At the DD-PBE0 on HSE06 geometries level, a gallium–zinc defect pair (GaAs–ZnGa) in gallium(III) arsenide (GaAs) (charge 0, spin 1/2, about Cs symmetry, nucleus: As with 4 Ga at 2.45 to 2.46 Å, 8.03 Å from the atom with the most spin, mean of 2 alike) (remark: probably depends on the cell's size; the isotropic part lacks core polarization) shows an isotropic part of the ⁷⁵As hyperfine interaction of 5.66 MHz and a ⁷⁵As anisotropic hyperfine constant b (A∥ = a + 2b) of 8.89 MHz.